First-principles data

[r2SCAN] ScMgHf2N (space group P4/mmm): volume = 17.8 Å³/atom